Calculated properties

[DFT-PBEsol] intergranular diffusion of Ni along the Σ5 (310)[001] symmetrical tilt boundary in fcc Rh (remark: the same calculation in r2SCAN missed its lab check): energy of the substitutional Ni above the most stable state of Ni there = 0.00 eV, energy of the Ni interstitial or interstitialcy above the most stable state of Ni there = 0.43 eV